DFT results

TiCu2Al3 in P4/mmm was studied in vdW-DF-cx, where its electronic density of states near the Fermi level (within about 0.2 eV) equals 0.390 states/eV per atom.
hexagonal Hf₄CuGeN₂ in P-6m2 was studied in DFT-r2SCAN, where its electronic density of states near the Fermi level (within about 0.2 eV) equals 0.306 states/eV per atom.
Ca3GaO in Pm-3m was studied in DFT (LDA), where its electronic density of states near the Fermi level (within about 0.2 eV) equals 0.803 states/eV per atom.
Within DFT-PBEsol, lonsdaleite-type tin is found to have an electronic density of states near the Fermi level (within about 0.2 eV) of 0.054 states/eV per atom.
rhombohedral ordered In₀.₇₅Ga₀.₂₅Sb in R-3m was studied in DFT-PBEsol, where its electronic density of states near the Fermi level (within about 0.2 eV) equals 0.597 states/eV per atom.
V3Ni2 in I4/mmm (+2% uniaxial strain along [001]) was studied in BLYP, where its electronic density of states near the Fermi level (within about 0.2 eV) equals 1.012 states/eV per atom, its strain energy equals 3.729 meV per atom and its σ (uniaxial, tension positive) equals 4.801 GPa.
NbSi in Pnma was studied in LDA (VWN), where its electronic density of states near the Fermi level (within about 0.2 eV) equals 0.574 states/eV per atom.
Within LAK, orthorhombic LaYSn₂ in Amm2 is found to have an electronic density of states near the Fermi level (within about 0.2 eV) of 0.602 states/eV per atom and a ⟨v_F⟩ of 4.164 10⁵ m/s.
Within DFT-r2SCAN, tetragonal CaMgZn in I4mm (constrained to the CaMgCu lattice) is found to have an electronic density of states near the Fermi level (within about 0.2 eV) of 0.448 states/eV per atom, a ⟨v_F⟩ of 6.929 10⁵ m/s, a ħω_p (directional average) of 5.877 eV, an ω_p (basal plane) of 5.912 eV, a c-axis unscreened plasma energy of 5.805 eV and a bulk resistivity × MFP, directional mean of 12.43 10⁻¹⁶ Ω m².
rhombohedral Zr₂InC in R3m was studied in DFT-PBEsol, where its electronic density of states near the Fermi level (within about 0.2 eV) equals 0.297 states/eV per atom, its ⟨v_F⟩ equals 5.224 10⁵ m/s, its arithmetic mean of the Voigt and Reuss shear moduli equals 84.33 GPa, its Young's modulus E in the Hill approximation equals 207.1 GPa, its C11 equals 261.1 GPa and its C12 equals 70.60 GPa.
tetragonal Rh₈PdPt in P4/m was studied in DFT-HSE06, where its electronic density of states near the Fermi level (within about 0.2 eV) equals 1.000 states/eV per atom.
Within TM, NbMoCu in P4/nmm is found to have an electronic density of states near the Fermi level (within about 0.2 eV) of 0.816 states/eV per atom.